[PBEsol] Zr4C3Si (P6_3/mmc, hexagonal), neutral vacancy on the Si sublattice (V_Si), 64-atom cell (remark: doubtful): density of states within about 0.4 eV of the Fermi level = 0.256 states/eV per atom
[HSE06] LaAlGeO5 (C2/c), neutral O vacancy (next to 2 Al), 32-atom cell: calculated widest gap near the Fermi level = 3.057 eV, calculated gap between filled and empty levels = 2.413 eV
[HSE06] TiTa3W2N6 (P3m1, trigonal): largest spin moment on one atom = 0.334 μB
[optB86b-vdW] HfZrNbS6 (P312): density of states within about 0.2 eV of the Fermi level = 0.485 states/eV per atom
[HISS] Mg3Y3PdCuAl (P3, trigonal): density of states within about 0.4 eV of the Fermi level = 0.575 states/eV per atom
[HSE06] barium nickel trioxide (BaNiO3) (P6_3mc, hexagonal), substitutional Si impurity at the Ni site (Si_Ni), 1 in 6: calculated widest gap near the Fermi level = 3.160 eV, calculated gap between filled and empty levels = 3.160 eV
[r2SCAN] ZrNb3C4 (R-3m, rhombohedral), neutral antisite Zr on the Nb sublattice (Zr_Nb) (site 1 of 2), 32-atom cell: mean outward shift of the defect site's first shell of neighbours = 0.041 Å, largest shift of a host atom = 0.043 Å
[LDA] CaSbO4 (P-1), (100) surface, 15.4 Å film (remark: doubtful: it includes the strain energy of another functional's geometry): surface energy = 1.35 J/m2
[HISS] ScZrSe3 (P-6c2, hexagonal): calculated band gap = 0.00 eV
[HSE06] RuIrCo3, (010)-oriented slab, about 7 Å thick (on the ordered crystal's own axes), with Mn for the outermost Co: net magnetic moment = 2.11 μB/atom
[r2SCAN] TiCo2Ge (Fm-3m), (110) surface, 4.1 Å film (remark: doubtful): density of states within about 0.2 eV of the Fermi level = 0.707 states/eV per atom, spin polarisation near the Fermi level = -11.41 %, largest spin moment on one atom = 1.018 μB
[HSE06] SrAsH (P21/m), (110) surface, 6.3 Å film: surface energy = 0.31 J/m2
[r2SCAN] Ra2CdBi2 (C2/c, monoclinic), substitutional Li impurity at the Cd site (Li_Cd), 1 in 6: substitution energy = -0.23 eV
[PBEsol] TaFe2Sn (Fm-3m), neutral Sn-on-Ta antisite, 32-atom cell (remark: not the ground state): density of states within about 0.4 eV of the Fermi level = 0.655 states/eV per atom, spin polarisation near the Fermi level = 50.70 %, net spin moment of the cell = 7.042 μB, largest spin moment on one atom = 0.788 μB
[r2SCAN+D3(BJ)-ATM] Ti6CN2O3(100) slab (C2/m, monoclinic), 6.4 Å film: density of states within about 0.2 eV of the Fermi level = 0.500 states/eV per atom
[HSE06] KLi2AsBr6(11-20) slab (R-3, rhombohedral), 6.7 Å film: ionization energy = 7.47 eV